At the r2SCAN + one-dimensional multiphonon theory with HSE06 coupling level, As on O's site in monoclinic HfO2 in P21/c (on the O site with 3 Hf neighbours at a mean 2.08 Å, net spin 1 μB at charge 0 and 0 μB at charge -1) (remark: one charge is never the lowest (negative U); such values missed their lab check badly, and real capture can be far faster) shows a direct non-radiative multiphonon capture cross-section for electrons at 300 K, defect initially in charge state 0 of 8.1e-18 cm².
At the r2SCAN + one-dimensional multiphonon theory with HSE06 coupling level, Au on Ga's site in wurtzite GaN in P63mc (net spin 3 μB at charge +1 and 2 μB at charge 0) (remark: from an extrapolated curve; such values missed their lab check badly, and real capture can be far faster) shows a hole capture cross-section σ$_{p}$ at 300 K via direct multiphonon emission, defect charge q = 0 before capture of 1.3e-14 cm².